First-principles data

Compound	System	Functional	Nearest-neighbour Sc–Ir spacing (minimum) [Å]	Sc solute Bader net charge [e]	Normal expansion relative to the clean grain boundary [Å]
Sc solute at the Ir Σ5(210)[001] STGB (fcc)	substituting for Ir, 3.03 solute atoms per nm²	r²SCAN	2.86	1.69	0.12